First-principles data

wolfram [No. 229]
functional: RPBE
remark: not checked against measurements
W Frenkel defect formation energy per pair, non-interacting limit: 13.18 eV